Computed values

According to r2SCAN+rVV10, Rb2PbBr4 (space group Pbam) has an electron density-of-states effective mass of 2.0 m₀, a conduction band effective density of states N_c at 300 K of 6.9e+19 cm⁻³, an energy offset of the second conduction band from the first of 0.00 eV, a hole eff. mass of 1.3 m₀, a density of states effective mass of holes of 1.4 m₀ and a N_v at 300 K of 4.2e+19 cm⁻³.